First-principles data

MgSiF6 (space group P4/mmm) by rev-vdW-DF2 → cell parameter a 3.697 angstrom, crystallographic density Dx 2.576 g/cc, mean NN distance 1.752 angstrom
Mn₄NiP (space group Pccm) by GGA-PBE → cell parameter a 5.297 angstrom, lattice constant b 5.545 angstrom, cell parameter along the c axis 4.696 angstrom
BST50 (space group Cm), -1% [010] uniaxial strain by GGA-PBEsol → cell parameter a 7.986 angstrom, lattice constant b 7.776 angstrom, cell parameter along the c axis 3.946 angstrom, crystallographic density Dx 5.646 g/cc, mean NN distance 2.056 angstrom, shortest center-to-vertex distance in the Ti coordination polyhedron 1.862 angstrom
Sc₄SeTe₅ (space group Cm), 4 GPa by r2SCAN+D3(BJ) → cell parameter a 14.34 angstrom, lattice constant b 3.790 angstrom, cell parameter along the c axis 9.512 angstrom, crystallographic density Dx 5.796 g/cc, mean NN distance 2.757 angstrom